Ta3H2 (space group C2/m) by r2SCAN -> per-atom electron population of the occupied Ta(5d) states 4.1, occupied Ta 5d band center relative to the Fermi level -2.14 eV, per-atom electron population of the occupied H(1s) states 1.1, occupied H 1s band center relative to the Fermi level -7.52 eV
CuF7HfK (space group Cmcm) by r2SCAN+U -> net magnetic moment μ 0.0 Bohr magnetons per atom
AlGaIr2Mn2Ti2 (space group C222) by r2SCAN -> modulus of the gallium nuclear quadrupole coupling e²Qq/h 6.55 MHz, highest NQR transition frequency for Ga 3.28 MHz, Al-site Vzz -0.39 ×10²¹ V/m², asymmetry parameter of the electric field gradient at Al 0.15, modulus of the aluminum nuclear quadrupole coupling e²Qq/h 1.38 MHz, highest NQR transition frequency for Al 0.413 MHz
Zr2Ir6B (space group P4/mmm) by r2SCAN -> orbital-resolved DOS at EF for Zr 4d (eV⁻¹ per Zr atom) 0.082, orbital-resolved DOS at EF for Ir 5d (eV⁻¹ per Ir atom) 0.49, orbital-resolved DOS at EF for B 2p (eV⁻¹ per B atom) 0.043
InLaO4Sr (space group Pca2_1) by r2SCAN -> average QTAIM atomic volume of Sr 17.2 Å3, average QTAIM atomic volume of La 19.6 Å3, average QTAIM atomic volume of In 11.4 Å3, average QTAIM atomic volume of O 15.3 Å3
Ta2Rh2In (space group I4/mmm) by r2SCAN -> calculated band gap 0.0 eV
DyMn2Ge2 (space group I4/mmm) by r2SCAN -> resistivity–mean free path product along the worst axis 37.8 ×10⁻¹⁶ Ω m²
SrY4Al5 (space group P4/mmm) by r2SCAN -> minimum yttrium–aluminum bond distance d_min 3.10 Å, minimum strontium–aluminum bond distance d_min 3.39 Å
Ag3IO6 (space group C2/m) by HSE06 -> calculated band gap 0.9 eV
Ge4La2Pd3Si (space group P-4m2) by r2SCAN -> interband contribution to ε2 at 3 eV 13, interband contribution to ε2 at 5 eV 8.3
Ag2TeSe2S (space group Cc) by r2SCAN+rVV10 -> effective hole mass 3° away from the [101] direction 0.32 m0, mh* (∥ b) 0.77 m0, mh* along [10−1] 0.94 m0
monoclinic Br5KPb2 by r2SCAN+rVV10 -> per-atom electron population of the occupied K(3p) states 6.0, VBM-referenced center of mass of the occupied K 3p partial DOS -12.40 eV, per-atom electron population of the occupied Pb(6s) states 2.0, VBM-referenced center of mass of the occupied Pb 6s partial DOS -6.44 eV, per-atom electron population of the occupied Pb(6p) states 1.4, per-atom electron population of the occupied Br(4p) states 5.5
BrCa2H3 (space group P-3m1) by r2SCAN -> slope of Eg versus pressure 16.0 meV/GPa, calculated slope of Eg versus the natural logarithm of volume -0.71 eV, bulk modulus of elasticity 44.6 GPa
Pt12SnY3 (space group P4/mmm) by r2SCAN -> bulk modulus K 194 GPa
NbRu5Ti4 (space group P4/mmm) by r2SCAN -> interband contribution to ε2 at 0.5 eV 49, interband contribution to ε2 at 0.75 eV 34, interband contribution to ε2 at 1 eV 26, interband contribution to ε2 at 1.25 eV 20, interband contribution to ε2 at 1.5 eV 22, interband contribution to ε2 at 2 eV 35
Mn4GeS8 (space group F222) by HSE06 -> calculated band gap 1.0 eV
Y3Cu2Al7 (space group R-3m) by r2SCAN -> per-atom electron population of the occupied Y(4d) states 2.2, occupied Y 4d band center relative to the Fermi level -1.96 eV, per-atom electron population of the occupied Cu(3d) states 9.7, occupied Cu 3d band center relative to the Fermi level -3.79 eV, per-atom electron population of the occupied Al(3p) states 2.4, occupied Al 3p band center relative to the Fermi level -3.28 eV
C10H14Cl2N10O (space group P2/c) by r2SCAN+rVV10 -> density of states effective mass for electrons 6.6 m0, effective density of states in the conduction band at 300 K 4.3e+20 per cm³, splitting between the lowest and second-lowest conduction bands 0.00 eV, effective hole mass 5.8 m0, m*_DOS,h 8.4 m0, Nv at 300 K 6.1e+20 per cm³
AgC2O6Y (space group C2/c) by r2SCAN shifted to the HSE06 gap -> direct-transition absorption onset at α = 1 × 10⁴ cm⁻¹ 5.62 eV, calculated offset of the absorption onset above the band gap 0.66 eV, direct-transition absorption onset at α = 10 × 10⁴ cm⁻¹ 7.00 eV, linear absorption coefficient (direct transitions, 589 nm) 0.00 per μm, η_max of an ideal 0.5 μm thick solar cell (direct transitions only) 0.0 %
MgInVO4 (space group C2/m) by r2SCAN+U -> density of states effective mass for electrons 5.8 m0, effective density of states in the conduction band at 300 K 3.5e+20 per cm³, energy of the next same-spin conduction band above the lowest conduction band 0.26 eV, effective hole mass 27 m0, m*_DOS,h 19 m0, Nv at 300 K 2.1e+21 per cm³
Pd9InGa2 (space group P4/mmm) by r2SCAN -> average QTAIM atomic volume of Pd 15.9 Å3, average QTAIM atomic volume of In 14.5 Å3, average QTAIM atomic volume of Ga 12.0 Å3
Cs2RuTe3O12 (space group R-3m) by r2SCAN shifted to the HSE06 gap -> refractive index n (λ → ∞) 2.13, electronic contribution to the dielectric constant 4.53, refractive index n (λ = 589 nm) 2.33, birefringence in the long-wavelength limit 0.219, birefringence at 589 nm 0.426, direct-transition absorption onset at α = 1 × 10⁴ cm⁻¹ 2.17 eV
RbNaPuF6 (space group P-31c) by r2SCAN -> magnitude of the Pu spin magnetic moment with spin-orbit coupling 3.35 μ_B, net spin moment with SOC 3.86 μB per formula unit
SrMgPdGa (space group R3m) by r2SCAN -> elastic tensor component C11 99.1 GPa, elastic tensor component C12 46.7 GPa, elastic tensor component C13 18.5 GPa, elastic tensor component C33 66.6 GPa, elastic tensor component C44 12.3 GPa, elastic tensor component C14 -1.1 GPa